Relaxed structures from a DFT study of Ge at the Σ5 (310)[001] symmetric tilt grain boundary in fcc Rh

They can include metastable forms and reference structures, such as a clean host or a free molecule. Learned potentials proposed many of the starting structures, and made any amorphous part.

A periodic cell (GeRh151), relaxed in r2SCAN with the first 24 atoms held:
152
Lattice="7.6012 6.0093 0 -7.6012 6.0093 0 0 0 23.541" pbc="T T T"
Rh -1.9 2.79 0.584
Rh 1.9 2.79 0.584
Rh -1.9 8.799 0.584
Rh 1.9 8.799 0.584
Rh 0 0.885 0.99
Rh -3.801 6.894 0.99
Rh 0 6.894 0.99
Rh 3.801 6.894 0.99
Rh -5.701 5.105 1.767
Rh -1.9 5.105 1.767
Rh 1.9 5.105 1.767
Rh 5.701 5.105 1.767
Rh -1.9 2.1 21.774
Rh 1.9 2.1 21.774
Rh -1.9 8.109 21.774
Rh 1.9 8.109 21.774
Rh -3.8 3.89 22.551
Rh 0 3.889 22.551
Rh 3.8 3.89 22.551
Rh 0 9.899 22.551
Rh -5.701 5.795 22.957
Rh -1.9 5.795 22.957
Rh 1.9 5.794 22.957
Rh 5.701 5.795 22.957
Rh -3.801 3.297 2.269
Rh 0 3.297 2.268
Rh 3.8 3.294 2.271
Rh 0.001 9.303 2.271
Rh -1.899 1.502 2.855
Rh -5.7 7.509 2.855
Rh -1.899 7.511 2.857
Rh 1.902 7.509 2.855
Rh -3.8 5.692 3.485
Rh -0.002 5.693 3.486
Rh 3.8 5.692 3.486
Rh -0.002 11.702 3.485
Rh -1.901 3.889 4.114
Rh 1.897 3.888 4.113
Rh -1.901 9.897 4.122
Rh 1.902 9.897 4.114
Rh 0.001 2.092 4.69
Rh -3.802 8.1 4.691
Rh 0.001 8.1 4.691
Rh 3.799 8.101 4.689
Rh -5.699 6.311 5.264
Rh -1.902 6.307 5.27
Rh 1.896 6.311 5.265
Rh 5.7 6.31 5.264
Rh -3.802 4.499 5.894
Rh -0.002 4.499 5.894
Rh 3.791 4.5 5.892
Rh 0.006 10.509 5.891
Rh -1.903 2.69 6.512
Rh 1.9 2.682 6.517
Rh -1.904 8.7 6.505
Rh 1.894 8.692 6.517
Rh -0.001 0.899 7.086
Rh -3.799 6.902 7.102
Rh -0.01 6.901 7.102
Rh 3.794 6.909 7.085
Rh -5.703 5.109 7.66
Rh -1.903 5.107 7.682
Rh 1.895 5.109 7.662
Rh 5.697 5.108 7.66
Rh -3.802 3.304 8.299
Rh -0.005 3.306 8.3
Rh 3.8 3.296 8.295
Rh -0.007 9.306 8.294
Rh -5.695 7.498 8.93
Rh -1.905 7.498 8.925
Rh 1.883 7.498 8.93
Rh 5.697 7.485 8.91
Rh 3.804 5.7 9.492
Rh -0.01 11.709 9.491
Rh -3.808 5.682 9.554
Rh -0.002 5.682 9.556
Rh -1.906 3.882 10.01
Rh 1.912 3.89 10.004
Rh -1.905 9.904 10.005
Rh 1.881 9.899 10.001
Rh 0.004 2.093 10.781
Rh 3.791 8.103 10.781
Rh -3.803 8.105 10.861
Rh -0.003 8.108 10.862
Ge -1.903 6.189 11.149
Rh -5.741 6.209 11.186
Rh 1.933 6.21 11.186
Rh 5.697 6.213 11.19
Rh -1.903 3.188 12.361
Rh 1.892 3.232 12.355
Rh 1.905 9.243 12.354
Rh -1.903 9.306 12.362
Rh -3.808 5.118 12.693
Rh -0.001 5.113 12.694
Rh 3.79 5.146 12.78
Rh -0.002 11.156 12.78
Rh -1.904 6.932 13.437
Rh -5.705 6.929 13.533
Rh 1.895 6.929 13.532
Rh 5.696 6.911 13.546
Rh -0.002 2.712 14.039
Rh -3.807 8.744 14.031
Rh 0.001 8.745 14.031
Rh 3.797 8.722 14.039
Rh -5.69 4.521 14.62
Rh -1.904 4.523 14.594
Rh 1.883 4.521 14.621
Rh 5.697 4.52 14.645
Rh -3.789 6.33 15.218
Rh -0.016 6.33 15.218
Rh 0.004 0.322 15.258
Rh 3.792 6.332 15.257
Rh -1.901 2.128 15.879
Rh 1.907 2.123 15.875
Rh -1.901 8.13 15.857
Rh 1.893 8.133 15.875
Rh -3.799 3.922 16.448
Rh -0.005 3.922 16.448
Rh 3.791 3.921 16.449
Rh 0.006 9.931 16.45
Rh -5.696 5.712 17.029
Rh -1.903 5.712 17.014
Rh 1.891 5.712 17.029
Rh 5.698 5.713 17.037
Rh -3.8 7.515 17.645
Rh -0.005 7.516 17.645
Rh 0 1.512 17.654
Rh 3.797 7.522 17.654
Rh -1.901 3.319 18.275
Rh 1.897 3.317 18.274
Rh -1.902 9.325 18.262
Rh 1.901 9.327 18.274
Rh -0.005 5.108 18.85
Rh 3.796 5.108 18.85
Rh 0.001 11.118 18.85
Rh -3.8 5.108 18.85
Rh -5.702 6.903 19.428
Rh -1.904 6.902 19.424
Rh 1.895 6.902 19.427
Rh 5.697 6.904 19.43
Rh -0.001 2.698 20.058
Rh -3.803 8.704 20.053
Rh -0.002 8.705 20.054
Rh 3.799 8.706 20.059
Rh -5.7 4.51 20.687
Rh -1.9 4.511 20.687
Rh 1.899 4.511 20.686
Rh 5.701 4.508 20.678
Rh -0.001 0.296 21.271
Rh -3.801 6.306 21.272
Rh 0 6.306 21.271
Rh 3.8 6.304 21.271

A periodic cell (GeRh151), relaxed in r2SCAN with the first 24 atoms held:
152
Lattice="7.6012 6.0093 0 -7.6012 6.0093 0 0 0 23.541" pbc="T T T"
Rh -1.9 2.79 0.584
Rh 1.9 2.79 0.584
Rh -1.9 8.799 0.584
Rh 1.9 8.799 0.584
Rh 0 0.885 0.99
Rh -3.801 6.894 0.99
Rh 0 6.894 0.99
Rh 3.801 6.894 0.99
Rh -5.701 5.105 1.767
Rh -1.9 5.105 1.767
Rh 1.9 5.105 1.767
Rh 5.701 5.105 1.767
Rh -1.9 2.1 21.774
Rh 1.9 2.1 21.774
Rh -1.9 8.109 21.774
Rh 1.9 8.109 21.774
Rh -3.8 3.89 22.551
Rh 0 3.889 22.551
Rh 3.8 3.89 22.551
Rh 0 9.899 22.551
Rh -5.701 5.795 22.957
Rh -1.9 5.795 22.957
Rh 1.9 5.794 22.957
Rh 5.701 5.795 22.957
Rh -3.8 3.294 2.267
Rh -0.001 3.293 2.267
Rh 3.801 3.294 2.268
Rh -0.001 9.303 2.269
Rh -5.699 7.506 2.854
Rh -1.899 7.506 2.855
Rh 1.901 7.505 2.852
Rh 5.703 7.507 2.861
Rh -3.801 5.689 3.484
Rh -0.001 5.689 3.484
Rh 3.801 5.689 3.485
Rh -0.001 11.697 3.485
Rh -1.901 3.883 4.11
Rh 1.901 3.884 4.108
Rh -1.902 9.89 4.114
Rh 1.898 9.892 4.108
Rh 0.004 2.085 4.691
Rh -3.801 8.094 4.691
Rh 0 8.094 4.691
Rh 3.795 8.095 4.692
Rh -5.701 6.296 5.265
Rh -1.901 6.304 5.267
Rh 1.898 6.297 5.265
Rh 5.7 6.304 5.257
Rh -3.801 4.49 5.884
Rh -0.003 4.49 5.884
Rh 3.798 4.486 5.891
Rh -0.002 10.495 5.892
Rh -1.904 2.678 6.512
Rh 1.887 2.673 6.494
Rh -1.904 8.688 6.52
Rh 1.908 8.683 6.495
Rh -0.003 0.883 7.085
Rh -3.804 6.895 7.088
Rh -0.004 6.896 7.088
Rh 3.795 6.892 7.085
Rh 5.697 5.098 7.649
Rh -5.703 5.092 7.661
Rh -1.903 5.091 7.66
Rh 1.895 5.093 7.662
Rh -3.805 3.28 8.288
Rh -0.003 3.281 8.288
Rh 3.791 3.282 8.317
Rh 0.002 9.294 8.321
Rh -5.695 7.489 8.923
Rh -1.905 7.469 8.926
Rh 1.885 7.489 8.923
Rh 5.697 7.464 8.934
Rh -3.808 5.679 9.5
Rh 0 5.679 9.501
Rh 3.775 5.7 9.489
Rh 0.019 11.709 9.491
Ge -1.907 9.862 9.903
Rh -1.904 3.866 9.99
Rh 1.883 3.876 10.008
Rh 1.91 9.884 10.008
Rh -0.02 2.064 10.815
Rh -3.811 8.066 10.826
Rh 0.007 8.061 10.825
Rh 3.819 8.073 10.813
Rh 5.697 6.058 11.17
Rh -5.697 6.199 11.192
Rh -1.904 6.171 11.184
Rh 1.891 6.198 11.192
Rh -1.902 9.347 12.255
Rh -1.904 3.25 12.352
Rh 1.883 3.247 12.361
Rh 1.91 9.257 12.361
Rh -3.805 5.146 12.773
Rh -0.008 5.146 12.773
Rh 3.755 5.161 12.796
Rh 0.034 11.169 12.796
Rh -5.701 6.94 13.537
Rh 1.891 6.94 13.537
Rh 5.697 6.94 13.51
Rh -1.904 6.965 13.505
Rh -0.009 2.734 14.039
Rh 3.802 8.742 14.039
Rh -3.789 8.755 14.004
Rh -0.018 8.756 14.005
Rh -5.698 4.529 14.632
Rh -1.903 4.537 14.624
Rh 1.89 4.53 14.632
Rh 5.698 4.535 14.619
Rh -0.005 0.333 15.249
Rh 3.8 6.342 15.249
Rh -3.794 6.352 15.242
Rh -0.012 6.352 15.243
Rh -1.902 2.138 15.875
Rh 1.907 2.14 15.874
Rh -1.902 8.149 15.867
Rh 1.893 8.148 15.874
Rh 3.801 3.931 16.449
Rh -0.004 9.939 16.45
Rh -3.801 3.93 16.456
Rh -0.003 3.93 16.457
Rh -5.7 5.722 17.029
Rh -1.903 5.721 17.031
Rh 1.894 5.721 17.029
Rh 5.697 5.722 17.03
Rh 0.002 1.518 17.649
Rh -3.801 7.528 17.651
Rh -0.005 7.528 17.651
Rh 3.795 7.528 17.65
Rh -1.901 3.323 18.276
Rh 1.9 3.325 18.276
Rh -1.901 9.335 18.274
Rh 1.897 9.335 18.276
Rh -3.803 5.114 18.853
Rh -0.002 5.113 18.853
Rh 3.797 5.114 18.852
Rh -0.001 11.124 18.852
Rh -5.702 6.908 19.427
Rh -1.904 6.908 19.428
Rh 1.895 6.908 19.427
Rh 5.698 6.908 19.424
Rh -0.001 2.701 20.058
Rh -3.802 8.71 20.058
Rh -0.002 8.71 20.058
Rh 3.798 8.71 20.059
Rh -5.701 4.514 20.687
Rh -1.9 4.513 20.685
Rh 1.9 4.513 20.687
Rh 5.701 4.514 20.685
Rh -0.001 0.298 21.27
Rh -3.801 6.309 21.273
Rh 0 6.308 21.272
Rh 3.8 6.308 21.271

A periodic cell (GeRh152), relaxed in r2SCAN with the first 24 atoms held:
153
Lattice="7.6012 6.0093 0 -7.6012 6.0093 0 0 0 23.541" pbc="T T T"
Rh -1.9 2.79 0.584
Rh 1.9 2.79 0.584
Rh -1.9 8.799 0.584
Rh 1.9 8.799 0.584
Rh 0 0.885 0.99
Rh -3.801 6.894 0.99
Rh 0 6.894 0.99
Rh 3.801 6.894 0.99
Rh -5.701 5.105 1.767
Rh -1.9 5.105 1.767
Rh 1.9 5.105 1.767
Rh 5.701 5.105 1.767
Rh -1.9 2.1 21.774
Rh 1.9 2.1 21.774
Rh -1.9 8.109 21.774
Rh 1.9 8.109 21.774
Rh -3.8 3.89 22.551
Rh 0 3.889 22.551
Rh 3.8 3.89 22.551
Rh 0 9.899 22.551
Rh -5.701 5.795 22.957
Rh -1.9 5.795 22.957
Rh 1.9 5.794 22.957
Rh 5.701 5.795 22.957
Rh -3.799 3.299 2.25
Rh 0 3.294 2.264
Rh 3.799 3.299 2.251
Rh 0 9.306 2.252
Rh -1.897 1.499 2.844
Rh -5.702 7.509 2.844
Rh -1.903 7.507 2.838
Rh 1.904 7.507 2.837
Rh -3.807 5.691 3.471
Rh -0.001 5.687 3.475
Rh 3.805 5.692 3.47
Rh 0 11.701 3.471
Rh -1.905 3.882 4.1
Rh 1.903 3.883 4.1
Rh -1.9 9.892 4.088
Rh 1.899 9.892 4.089
Rh -0.001 8.096 4.645
Rh 0 2.084 4.679
Rh -3.808 8.099 4.665
Rh 3.808 8.099 4.665
Rh -5.708 6.304 5.249
Rh -1.915 6.306 5.238
Rh 1.913 6.307 5.237
Rh 5.706 6.304 5.249
Rh -3.815 4.491 5.861
Rh -0.002 4.495 5.856
Rh 3.811 4.49 5.86
Rh -0.002 10.503 5.863
Rh -1.892 2.681 6.501
Rh 1.886 2.682 6.502
Rh -1.881 8.685 6.459
Rh 1.877 8.684 6.458
Rh -3.814 6.902 7.045
Rh -0.004 6.893 7.026
Rh 3.808 6.9 7.046
Rh -0.003 0.897 7.1
Rh -5.729 5.101 7.643
Rh -1.906 5.096 7.609
Rh 1.899 5.096 7.608
Rh 5.722 5.101 7.641
Rh -3.844 3.268 8.204
Rh 3.837 3.267 8.204
Rh -0.004 3.29 8.293
Rh -0.002 9.285 8.261
Rh -5.726 7.478 8.931
Rh -1.894 7.467 8.875
Rh 1.887 7.467 8.875
Rh 5.717 7.478 8.927
Rh -3.817 5.717 9.409
Rh -0.003 5.748 9.438
Rh 3.811 5.715 9.409
Rh -0.003 11.693 9.527
Rh -2.122 3.896 9.944
Rh 2.117 3.897 9.945
Rh -1.91 9.848 9.96
Rh 1.903 9.847 9.961
Rh -3.785 8.074 10.745
Rh 3.784 8.073 10.745
Rh -0.001 8.111 10.77
Ge -0.003 3.781 10.977
Rh -5.561 6.059 11.191
Rh 5.554 6.057 11.193
Rh -1.934 6.198 11.19
Rh 1.929 6.199 11.19
Rh -0.005 1.479 11.696
Rh -2.008 3.247 12.382
Rh 2 3.245 12.383
Rh -1.927 9.219 12.351
Rh 1.921 9.219 12.351
Rh -0.005 11.053 12.787
Rh -3.807 5.134 12.862
Rh 3.795 5.136 12.861
Rh -0.005 5.253 12.883
Rh -5.705 6.925 13.529
Rh 5.697 6.926 13.53
Rh -1.919 6.922 13.567
Rh 1.91 6.923 13.567
Rh -0.003 8.706 14.046
Rh -0.004 2.754 14.09
Rh -3.789 8.725 14.105
Rh 3.782 8.726 14.106
Rh -1.891 10.517 14.646
Rh 1.883 10.516 14.646
Rh -1.906 4.524 14.689
Rh 1.899 4.523 14.688
Rh -0.003 0.318 15.264
Rh -3.814 6.326 15.282
Rh -0.002 6.337 15.324
Rh 3.81 6.327 15.282
Rh -1.895 2.124 15.901
Rh 1.893 2.125 15.901
Rh -1.895 8.133 15.91
Rh 1.892 8.132 15.911
Rh -3.807 3.922 16.487
Rh -0.003 3.916 16.499
Rh 3.804 3.922 16.487
Rh -0.002 9.925 16.474
Rh -5.71 5.708 17.05
Rh -1.898 5.711 17.076
Rh 1.893 5.71 17.075
Rh 5.704 5.708 17.05
Rh -0.003 1.504 17.674
Rh -3.805 7.516 17.672
Rh -0.003 7.529 17.699
Rh 3.801 7.517 17.671
Rh -1.903 3.315 18.298
Rh 1.901 3.315 18.298
Rh -1.903 9.325 18.297
Rh 1.901 9.326 18.298
Rh -3.804 5.108 18.872
Rh -0.002 5.114 18.886
Rh 3.8 5.108 18.872
Rh -0.002 11.113 18.869
Rh -5.704 6.898 19.441
Rh 5.697 6.897 19.442
Rh -1.908 6.902 19.451
Rh 1.902 6.903 19.451
Rh -0.002 2.694 20.067
Rh -3.804 8.707 20.072
Rh -0.001 8.709 20.075
Rh 3.801 8.707 20.072
Rh -5.7 4.509 20.698
Rh -1.899 4.51 20.698
Rh 1.9 4.51 20.697
Rh 5.701 4.51 20.699
Rh 0 0.296 21.279
Rh -3.802 6.309 21.285
Rh -0.001 6.308 21.288
Rh 3.801 6.308 21.285

A periodic cell (GeRh151), relaxed in r2SCAN with the first 24 atoms held:
152
Lattice="7.6012 6.0093 0 -7.6012 6.0093 0 0 0 23.541" pbc="T T T"
Rh -1.9 2.79 0.584
Rh 1.9 2.79 0.584
Rh -1.9 8.799 0.584
Rh 1.9 8.799 0.584
Rh 0 0.885 0.99
Rh -3.801 6.894 0.99
Rh 0 6.894 0.99
Rh 3.801 6.894 0.99
Rh -5.701 5.105 1.767
Rh -1.9 5.105 1.767
Rh 1.9 5.105 1.767
Rh 5.701 5.105 1.767
Rh -1.9 2.1 21.774
Rh 1.9 2.1 21.774
Rh -1.9 8.109 21.774
Rh 1.9 8.109 21.774
Rh -3.8 3.89 22.551
Rh 0 3.889 22.551
Rh 3.8 3.89 22.551
Rh 0 9.899 22.551
Rh -5.701 5.795 22.957
Rh -1.9 5.795 22.957
Rh 1.9 5.794 22.957
Rh 5.701 5.795 22.957
Rh -3.801 3.304 2.266
Rh 0 3.303 2.263
Rh 3.801 3.305 2.263
Rh 0 9.313 2.265
Rh -1.899 1.51 2.852
Rh 1.903 1.509 2.853
Rh -1.901 7.518 2.853
Rh 1.901 7.518 2.852
Rh -3.801 5.705 3.481
Rh -0.002 5.706 3.481
Rh 3.8 5.706 3.484
Rh 0 11.715 3.48
Rh -1.9 3.903 4.11
Rh 1.9 3.904 4.109
Rh -1.902 9.914 4.109
Rh 1.899 9.912 4.109
Rh 0.003 2.111 4.682
Rh -3.802 8.121 4.686
Rh -0.005 8.121 4.684
Rh 3.799 8.117 4.682
Rh -5.702 6.33 5.262
Rh -1.902 6.331 5.262
Rh 1.894 6.333 5.263
Rh 5.706 6.333 5.261
Rh -3.802 4.521 5.885
Rh 0 4.521 5.884
Rh 3.798 4.532 5.878
Rh -0.003 10.531 5.885
Rh -1.904 2.712 6.501
Rh 1.899 2.723 6.508
Rh -1.907 8.733 6.509
Rh 1.898 8.722 6.501
Rh -0.005 0.926 7.077
Rh -3.804 6.94 7.077
Rh -0.001 6.936 7.076
Rh 3.796 6.934 7.084
Rh -5.704 5.139 7.657
Rh -1.904 5.14 7.658
Rh 1.898 5.142 7.664
Rh 5.695 5.144 7.663
Rh -3.803 3.32 8.284
Rh -0.015 3.345 8.286
Rh 3.797 3.334 8.325
Rh 0.008 9.354 8.286
Rh -1.902 1.523 8.912
Rh 1.889 1.524 8.895
Rh -1.9 7.534 8.898
Rh 1.894 7.531 8.913
Rh -3.804 5.715 9.469
Rh 3.798 5.741 9.512
Rh -0.019 5.752 9.508
Rh 0.011 11.76 9.507
Rh -1.917 3.945 10.016
Rh 1.864 3.945 10.007
Rh -1.872 9.955 10.006
Rh 1.909 9.954 10.015
Rh -0.013 2.156 10.759
Ge -3.808 8.108 10.761
Rh 0.008 8.165 10.758
Rh 3.798 8.15 10.775
Rh -5.681 6.286 11.203
Rh -1.927 6.287 11.203
Rh 1.89 6.258 11.191
Rh 5.706 6.259 11.191
Rh 1.948 3.136 12.329
Rh -1.956 9.144 12.327
Rh -1.904 3.19 12.36
Rh 1.896 9.199 12.359
Rh -0.004 5.085 12.738
Rh 3.794 5.105 12.749
Rh -0.008 11.094 12.738
Rh -3.808 5.085 12.772
Rh -5.703 6.864 13.58
Rh -1.907 6.864 13.58
Rh 1.894 6.882 13.55
Rh 5.697 6.882 13.551
Rh 0.005 2.676 14.034
Rh -0.015 8.687 14.034
Rh 3.797 8.684 14.045
Rh -3.805 8.682 14.081
Rh -1.899 4.468 14.629
Rh 1.896 4.469 14.611
Rh -1.907 10.478 14.611
Rh 1.89 10.478 14.628
Rh -0.009 0.28 15.259
Rh -3.804 6.284 15.275
Rh 0.002 6.289 15.26
Rh 3.797 6.29 15.254
Rh -1.898 2.09 15.885
Rh 1.895 2.089 15.896
Rh -1.897 8.1 15.896
Rh 1.895 8.1 15.885
Rh -3.803 3.886 16.462
Rh 0.002 3.885 16.457
Rh 3.797 3.89 16.462
Rh -0.005 9.894 16.457
Rh -5.709 5.677 17.041
Rh -1.9 5.677 17.041
Rh 1.897 5.678 17.033
Rh 5.698 5.677 17.033
Rh -0.005 1.482 17.662
Rh -3.803 7.492 17.665
Rh 0 7.492 17.663
Rh 3.798 7.49 17.653
Rh -1.902 3.294 18.281
Rh 1.899 3.295 18.284
Rh -1.902 9.305 18.285
Rh 1.899 9.303 18.282
Rh -3.803 5.087 18.858
Rh -0.001 5.087 18.859
Rh 3.798 5.087 18.858
Rh -0.005 11.096 18.858
Rh -5.705 6.885 19.435
Rh -1.903 6.885 19.435
Rh 1.9 6.883 19.431
Rh 5.695 6.883 19.431
Rh -0.003 2.683 20.06
Rh -3.802 8.693 20.062
Rh -0.001 8.692 20.06
Rh 3.799 8.692 20.059
Rh -1.901 4.501 20.689
Rh 1.9 4.501 20.691
Rh -1.901 10.511 20.691
Rh 1.9 10.511 20.69
Rh -0.001 0.289 21.274
Rh -3.801 6.298 21.275
Rh 0 6.298 21.275
Rh 3.8 6.298 21.276

A periodic cell (GeRh151), relaxed in r2SCAN with the first 24 atoms held:
152
Lattice="7.6012 6.0093 0 -7.6012 6.0093 0 0 0 23.541" pbc="T T T"
Rh -1.9 2.79 0.584
Rh 1.9 2.79 0.584
Rh -1.9 8.799 0.584
Rh 1.9 8.799 0.584
Rh 0 0.885 0.99
Rh -3.801 6.894 0.99
Rh 0 6.894 0.99
Rh 3.801 6.894 0.99
Rh -5.701 5.105 1.767
Rh -1.9 5.105 1.767
Rh 1.9 5.105 1.767
Rh 5.701 5.105 1.767
Rh -1.9 2.1 21.774
Rh 1.9 2.1 21.774
Rh -1.9 8.109 21.774
Rh 1.9 8.109 21.774
Rh -3.8 3.89 22.551
Rh 0 3.889 22.551
Rh 3.8 3.89 22.551
Rh 0 9.899 22.551
Rh -5.701 5.795 22.957
Rh -1.9 5.795 22.957
Rh 1.9 5.794 22.957
Rh 5.701 5.795 22.957
Rh -3.8 3.297 2.273
Rh 0 3.299 2.267
Rh 3.8 3.3 2.267
Rh 0 9.308 2.267
Rh -1.899 1.505 2.852
Rh 1.9 1.505 2.852
Rh -1.899 7.515 2.853
Rh 1.901 7.514 2.852
Rh -3.802 5.699 3.48
Rh -0.001 5.701 3.479
Rh 3.799 5.699 3.485
Rh -0.002 11.71 3.48
Rh -1.896 3.899 4.114
Rh 1.898 3.894 4.112
Rh -1.901 9.904 4.112
Rh 1.894 9.908 4.114
Rh -0.004 2.098 4.689
Rh -3.8 8.106 4.687
Rh 0.004 8.108 4.689
Rh 3.8 8.117 4.675
Rh -5.704 6.319 5.262
Rh -1.9 6.318 5.261
Rh 1.9 6.32 5.264
Rh 5.698 6.319 5.265
Rh -3.803 4.515 5.889
Rh -0.005 4.509 5.881
Rh 3.799 4.505 5.886
Rh 0 10.519 5.881
Rh -1.908 2.697 6.506
Rh 1.897 2.695 6.506
Rh -1.904 8.704 6.506
Rh 1.901 8.706 6.507
Rh -0.007 0.909 7.085
Rh -3.804 6.911 7.083
Rh -0.001 6.92 7.086
Rh 3.797 6.91 7.1
Rh -5.712 5.117 7.66
Rh -1.897 5.118 7.659
Rh 1.893 5.113 7.654
Rh 5.7 5.112 7.656
Rh -3.804 3.323 8.288
Rh -0.001 3.317 8.284
Rh 3.796 3.313 8.298
Rh -0.007 9.327 8.284
Rh 1.889 1.499 8.916
Rh -1.901 7.509 8.916
Rh 1.914 7.513 8.916
Rh 5.679 7.513 8.917
Rh -3.804 5.716 9.501
Rh 0.011 5.716 9.516
Ge 3.794 5.73 9.508
Rh -0.019 11.724 9.517
Rh -1.895 3.918 10.005
Rh 1.887 3.902 10.004
Rh -1.896 9.912 10.004
Rh 1.888 9.926 10.005
Rh -0.022 2.104 10.778
Rh -3.803 8.124 10.775
Rh 0.017 8.114 10.777
Rh 3.796 8.21 10.811
Rh -5.708 6.228 11.186
Rh -1.9 6.229 11.187
Rh 1.948 6.217 11.171
Rh 5.642 6.215 11.17
Rh -1.89 3.21 12.358
Rh 1.9 3.208 12.362
Rh -1.907 9.217 12.362
Rh 1.883 9.221 12.358
Rh -0.001 5.111 12.746
Rh -0.011 11.122 12.746
Rh -3.808 5.113 12.752
Rh 3.793 5.096 12.81
Rh -5.705 6.901 13.541
Rh -1.907 6.9 13.541
Rh 1.898 6.898 13.539
Rh 5.693 6.897 13.538
Rh -0.002 2.696 14.04
Rh -3.805 8.705 14.044
Rh -0.006 8.706 14.04
Rh 3.797 8.708 14.026
Rh -1.904 4.495 14.621
Rh 1.889 4.493 14.632
Rh -1.899 10.502 14.632
Rh 1.893 10.505 14.621
Rh -0.005 0.3 15.251
Rh -3.804 6.307 15.254
Rh -0.002 6.309 15.251
Rh 3.796 6.311 15.258
Rh -1.902 2.107 15.879
Rh 1.899 2.103 15.885
Rh -1.901 8.113 15.884
Rh 1.898 8.117 15.879
Rh -3.803 3.9 16.453
Rh -0.005 3.901 16.458
Rh 3.798 3.902 16.46
Rh -0.001 9.91 16.459
Rh -5.705 5.692 17.034
Rh -1.904 5.692 17.034
Rh 1.896 5.694 17.036
Rh 5.698 5.694 17.036
Rh -0.003 1.494 17.657
Rh -3.803 7.502 17.657
Rh -0.002 7.503 17.658
Rh 3.798 7.503 17.656
Rh -1.904 3.303 18.277
Rh 1.898 3.304 18.279
Rh -1.902 9.313 18.279
Rh 1.901 9.312 18.277
Rh -3.803 5.095 18.855
Rh -0.004 5.096 18.856
Rh 3.798 5.096 18.856
Rh -0.002 11.105 18.855
Rh -5.705 6.892 19.431
Rh -1.904 6.893 19.431
Rh 1.897 6.891 19.432
Rh 5.697 6.892 19.432
Rh -0.003 2.688 20.059
Rh -3.803 8.698 20.06
Rh -0.001 8.698 20.059
Rh 3.799 8.697 20.061
Rh -1.901 4.504 20.688
Rh 1.9 4.505 20.688
Rh -1.9 10.514 20.689
Rh 1.9 10.514 20.688
Rh 0 0.291 21.273
Rh -3.801 6.3 21.273
Rh -0.001 6.301 21.273
Rh 3.8 6.301 21.274
